| compound | system | functional | remark | ETS − [E(neutral passivated site) + E(HCl, gas)] [eV] | final-state energy relative to the isolated neutral passivated site and gas-phase HCl [eV] | reaction energy from isolated reactants to isolated products [eV] |
|---|---|---|---|---|---|---|
| a Si dangling bond (backed by two Si and one O) near the interface of SiO2 on Si(001) | 1.2 Å into the Si from interface 1, total charge 0, reaction: Si-H + HCl → Si-Cl + H2 | DFT-r2SCAN | one path at one site in one model; not checked against measurements | 1.41 | -0.85 | -0.83 |